Task: estimate the PBEsol + harmonic transition-state theory on rescaled r²SCAN geometries and vibrations result for Ar migration by the interstitial mechanism in Ru [P63/mmc] (in the fastest direction, within the (001) plane, under 1 bar of Ar, as if the solution stayed dilute and no compound formed) (remark: not checked against measurements; the small cell strains the interstitial, raising its energy; the small cell strains the saddle, raising its energy).
Answer: log10 of the permeability in atoms/(m s) (100 °C) -183.5, log10 of the permeability in atoms/(m s) (400 °C) -94.9 and log10 of the permeability in atoms/(m s) (800 °C) -53.8

Q: What does r²SCAN + harmonic transition-state theory give for Ar<sub>i</sub> migration in cubic ZrN [Fm-3m, #225] (Ar replacing N at rest, the N atom kicked out, gas reference Ar at 1 bar, dilute, no compounds formed) (remark: not checked against measurements; the small cell strains the interstitial, raising its energy; the small cell strains the saddle, raising its energy; one saddle of the network is mostly a move of host atoms, with an assumed prefactor)?
A: The log10 of the permeability in atoms/(m s) (100 °C) is -178.6, the log10 of the permeability in atoms/(m s) (400 °C) is -92.2 and the log10 of the permeability in atoms/(m s) (800 °C) is -52.1.

Task: estimate the r²SCAN+rVV10 + harmonic transition-state theory on rescaled r²SCAN geometries and vibrations result for I<sub>i</sub> migration in cubic Ni<sub>3</sub>Si [Pm-3m, #221] (resting configuration: I substitutes for Si and expels it, in I2 gas at 1 bar, ideal dilute solution without compound formation) (remark: not checked against measurements; the lowest interstitial has a host atom off its site, which may take a high barrier to reach; the whole cell distorts with the interstitial, so it may depend much on the cell's size; the small cell strains the interstitial, raising its energy; the small cell strains the saddle, raising its energy; one saddle of the network is mostly a move of host atoms, with an assumed prefactor; a lower path may have been missed; reaching this path from the most stable site may cost more).
Answer: log10 of the permeability in atoms/(m s) (100 °C) -117.2, log10 of the permeability in atoms/(m s) (400 °C) -57.3 and log10 of the permeability in atoms/(m s) (800 °C) -29.4

Task: estimate the r²SCAN+rVV10 + harmonic transition-state theory on rescaled r²SCAN geometries and vibrations result for S<sub>i</sub> migration in hexagonal WC [P-6m2, #187] (stable site: S in place of C, C pushed out, fastest path inside the (001) plane, 1 bar partial pressure of both H<sub>2</sub>S and H<sub>2</sub>, dilute, no compound forming) (remark: not checked against measurements; the small cell strains the saddle, raising its energy; a lower path may have been missed).
Answer: log10 of the permeability in atoms/(m s) (100 °C) -118.4, log10 of the permeability in atoms/(m s) (400 °C) -56.9 and log10 of the permeability in atoms/(m s) (800 °C) -28.3

Task: estimate the PBEsol + harmonic transition-state theory on rescaled r²SCAN geometries and vibrations result for I<sub>i</sub> migration in cubic Mo [Im-3m, #229] (p(I2) = 1 bar, dilute-solution approximation, compound formation neglected) (remark: not checked against measurements; the small cell strains the interstitial, raising its energy; the small cell strains the saddle, raising its energy).
Answer: log10 of the permeability in atoms/(m s) (100 °C) -130.8, log10 of the permeability in atoms/(m s) (400 °C) -65.1 and log10 of the permeability in atoms/(m s) (800 °C) -34.6

Q: What does r²SCAN+rVV10 + harmonic transition-state theory on rescaled r²SCAN geometries and vibrations give for Cl migration by the interstitial mechanism in TaSi2 [P6222] (in the fastest direction, within the (001) plane, under 1 bar each of HCl and H2, as if the solution stayed dilute and no compound formed) (remark: not checked against measurements; one saddle of the network is mostly a move of host atoms, with an assumed prefactor)?
A: The log10 of the permeability in atoms/(m s) (100 °C) is -95.5, the log10 of the permeability in atoms/(m s) (400 °C) is -45.4 and the log10 of the permeability in atoms/(m s) (800 °C) is -22.0.

Q: What does r²SCAN + harmonic transition-state theory give for Ar<sub>i</sub> migration in cubic Pt [Fm-3m, #225] (Ar replacing Pt at rest, the Pt atom kicked out, gas reference Ar at 1 bar, dilute, no compounds formed) (remark: not checked against measurements; run without spin, though r2SCAN would give the crystal moments; the small cell strains the interstitial, raising its energy; the small cell strains the saddle, raising its energy; the barrier differs much at the rougher settings that chose the path; reaching this path from the most stable site may cost more)?
A: The log10 of the permeability in atoms/(m s) (100 °C) is -138.3, the log10 of the permeability in atoms/(m s) (400 °C) is -69.8 and the log10 of the permeability in atoms/(m s) (800 °C) is -37.9.

Q: What does RPBE + harmonic transition-state theory on rescaled r²SCAN geometries and vibrations give for C<sub>i</sub> migration in hexagonal Ti<sub>5</sub>Si<sub>3</sub> [P6<sub>3</sub>/mcm, #193] (parallel to [001], where diffusion is fastest, CH<sub>4</sub> and H<sub>2</sub> partial pressures of 1 bar each, dilute-solution approximation, ignoring compound formation) (remark: not checked against measurements; a lower path may have been missed; beyond the dilute limit, so only a formal value)?
A: The log10 of the permeability in atoms/(m s) (100 °C) is -6.9, the log10 of the permeability in atoms/(m s) (400 °C) is 8.2 and the log10 of the permeability in atoms/(m s) (800 °C) is 15.5.

Q: What does r²SCAN+rVV10 + harmonic transition-state theory on rescaled r²SCAN geometries and vibrations give for I<sub>i</sub> migration in trigonal Ni<sub>2</sub>Al<sub>3</sub> [P-3m1, #164] (in its stable configuration I displaces Al and occupies its site, along [001], where diffusion is fastest, I2 pressure of 1 bar, dilute limit assumed, compound formation neglected) (remark: not checked against measurements; the lowest interstitial has a host atom off its site, which may take a high barrier to reach; in the undisturbed crystal it would dissolve less, bind to vacancies much more strongly and perhaps move faster; one saddle of the network is mostly a move of host atoms, with an assumed prefactor; reaching this path from the most stable site may cost more)?
A: The log10 of the permeability in atoms/(m s) (100 °C) is -59.2, the log10 of the permeability in atoms/(m s) (400 °C) is -25.2 and the log10 of the permeability in atoms/(m s) (800 °C) is -9.3.

Task: estimate the PBEsol + harmonic transition-state theory on rescaled r²SCAN geometries and vibrations result for F<sub>i</sub> migration in hexagonal Ta<sub>2</sub>AlC [P6<sub>3</sub>/mmc, #194] (direction of maximum diffusivity, lying in (001), in 1 bar HF + 1 bar H<sub>2</sub>, extrapolated from the dilute limit ignoring compound formation) (remark: not checked against measurements; one saddle of the network is mostly a move of host atoms, with an assumed prefactor).
Answer: log10 of the permeability in atoms/(m s) (100 °C) -9.9, log10 of the permeability in atoms/(m s) (400 °C) 2.4 and log10 of the permeability in atoms/(m s) (800 °C) 8.2

Q: What does PBEsol + harmonic transition-state theory on rescaled r²SCAN geometries and vibrations give for Cl migration by the interstitial mechanism in Ti2AlC [P63/mmc] (in the fastest direction, within the (001) plane, under 1 bar each of HCl and H2, as if the solution stayed dilute and no compound formed) (remark: not checked against measurements; one saddle of the network is mostly a move of host atoms, with an assumed prefactor; a lower path may have been missed)?
A: The log10 of the permeability in atoms/(m s) (100 °C) is -16.9, the log10 of the permeability in atoms/(m s) (400 °C) is -1.5 and the log10 of the permeability in atoms/(m s) (800 °C) is 5.8.

Q: What does r²SCAN + harmonic transition-state theory give for S<sub>i</sub> migration in cubic RhAl [Pm-3m, #221] (p(S<sub>2</sub>) = 1 bar, dilute-solution approximation, compound formation neglected) (remark: not checked against measurements; the small cell strains the interstitial, raising its energy; the small cell strains the saddle, raising its energy)?
A: The log10 of the permeability in atoms/(m s) (100 °C) is -60.4, the log10 of the permeability in atoms/(m s) (400 °C) is -25.7 and the log10 of the permeability in atoms/(m s) (800 °C) is -9.5.

Q: What does RPBE + harmonic transition-state theory on rescaled r²SCAN geometries and vibrations give for H<sub>i</sub> migration in hexagonal Ti<sub>3</sub>SiC<sub>2</sub> [P6<sub>3</sub>/mmc, #194] (without tunneling correction, along the fastest diffusion direction, parallel to the (001) plane, p(H<sub>2</sub>) = 1 bar, dilute-solution approximation, compound formation ignored) (remark: not checked against measurements)?
A: The log10 of the permeability in atoms/(m s) (100 °C) is 7.6, the log10 of the permeability in atoms/(m s) (400 °C) is 12.7 and the log10 of the permeability in atoms/(m s) (800 °C) is 15.1.

Q: What does r²SCAN + harmonic transition-state theory give for I<sub>i</sub> migration in tetragonal TiAl<sub>3</sub> [I4/mmm, #139] (I replacing Al at rest, the Al atom expelled, fastest diffusion direction, almost isotropic, under 1 bar of I2 gas, ideal dilute solution, no compound phase) (remark: not checked against measurements; the lowest interstitial has a host atom off its site, which may take a high barrier to reach; a lower, broken-up form of the interstitial isn't counted; the small cell strains the saddle, raising its energy; one saddle of the network is mostly a move of host atoms, with an assumed prefactor; a lower path may have been missed; reaching this path from the most stable site may cost more)?
A: The log10 of the permeability in atoms/(m s) (100 °C) is -84.2, the log10 of the permeability in atoms/(m s) (400 °C) is -39.0 and the log10 of the permeability in atoms/(m s) (800 °C) is -18.1.

Task: estimate the PBEsol + harmonic transition-state theory on rescaled r²SCAN geometries and vibrations result for N<sub>i</sub> migration in hexagonal V<sub>2</sub>AlC [P6<sub>3</sub>/mmc, #194] (direction of maximum diffusivity, lying in (001), in 1 bar NH<sub>3</sub> + 1 bar H<sub>2</sub>, extrapolated from the dilute limit ignoring compound formation) (remark: not checked against measurements; one saddle of the network is mostly a move of host atoms, with an assumed prefactor; beyond the dilute limit, so only a formal value).
Answer: log10 of the permeability in atoms/(m s) (100 °C) -4.3, log10 of the permeability in atoms/(m s) (400 °C) 8.1 and log10 of the permeability in atoms/(m s) (800 °C) 14.0

Q: What does RPBE + harmonic transition-state theory on rescaled r²SCAN geometries and vibrations give for Br<sub>i</sub> migration in cubic IrAl [Pm-3m, #221] (p(Br<sub>2</sub>) = 1 bar, dilute-solution approximation, compound formation neglected) (remark: not checked against measurements; the real crystal is probably full of vacancies, unlike this ideal one; the small cell strains the interstitial, raising its energy; the small cell strains the saddle, raising its energy)?
A: The log10 of the permeability in atoms/(m s) (100 °C) is -133.5, the log10 of the permeability in atoms/(m s) (400 °C) is -66.3 and the log10 of the permeability in atoms/(m s) (800 °C) is -35.1.